DFT results

HfS₂ (hafnium(IV) sulfide) (#194), free-standing 2D crystal, 4 layers
functional: rVV10
electron affinity: 6.1 eV

GeBiSbTe4, neutral Te vacancy (next to 3 Bi and 3 Ge) in a sheet, 28-atom cell
functional: r²SCAN
remark: doubtful
electron affinity: 4.8 eV

wurtzite GaSb (P63mc), (11-20) surface, 8.6 Å film
functional: HSE06@PBE
electron affinity: 3.6 eV
experiment: GaSb (zinc blende, F-43m): electron affinity = 4.06 eV

CrOCl (chromium(III) oxide chloride) (#59), free-standing 2D crystal, 2 layers
functional: rev-vdW-DF2
electron affinity: 5.2 eV

InCl (indium monochloride), slab cut parallel to the (001) plane, about 9 Å thick, with Au for the outermost In
functional: PBEsol
electron affinity: 3.8 eV

GeSiO₄ (100) (#65), 15.3 Å film
functional: HSEsol
electron affinity: 5.0 eV

Ga₂Al₂P₂AsSb (010) (#8), 10.0 Å film
functional: PBEsol
electron affinity: 4.5 eV

zinc-blende titanium(IV) carbide (110), 8.3 Å film
functional: PBE
electron affinity: 3.0 eV

c-elemental silicon (001), 4.1 Å film, hydrogen-capped
functional: HSE06
electron affinity: 3.1 eV

Al₂O₃ (aluminum(III) oxide), slab cut parallel to the (0001) plane, about 9 Å thick, with In for the outermost Al
functional: HSE06
electron affinity: 2.1 eV

wurtzite AlP (P63mc), (11-20) surface, 3.9 Å film
functional: WC
electron affinity: 3.9 eV

Li₂FCl (112̄0) (#156), 14.2 Å film
functional: optB88-vdW
electron affinity: 2.2 eV

LuYCl₆ (#5), free-standing 2D crystal, 4 layers
functional: HSE06@PBE
electron affinity: 2.8 eV

Al₂GaInN₄ (100) (#82), 11.3 Å film
functional: PBEsol
electron affinity: 4.5 eV

baddeleyite (zirconium(IV) oxide), (001) surface plane, 8.0 Å film
functional: HSEsol
remark: doubtful: the cells may differ in a second way, such as a distortion that only some of them made, so their differences needn't come from the stated change
electron affinity: 2.8 eV
experiment: ZrO2 (phase not stated): electron affinity = 2.4 eV

GeSi₇ (010) (#35), 4.7 Å film, hydrogen-capped
functional: LDA
electron affinity: 4.2 eV